Simulation summary

At the r²SCAN level, BaIrAl6 in P4/mmm shows an ε2^inter(0.5 eV) of 67, an ε2^inter(0.75 eV) of 48, an ε2^inter(1 eV) of 34, an ε2^inter(1.25 eV) of 23, an ε2^inter(1.5 eV) of 17 and an ε2^inter(2 eV) of 13.